[DFT-r2SCAN] gadolinium titanium oxide (GdTiO₃) in Pnma: E_form = -3.49 eV per atom
[DFT-r2SCAN] neodymium manganese aluminum sulfide (Nd₃MnAlS₇) in P6₃ (remark: 4f moments left out): maximum local moment m_max = 4.22 μB, magnetisation μ_0M = 0.00 T, energy by which FM order is favored over the best competing order = -91 meV per magnetic atom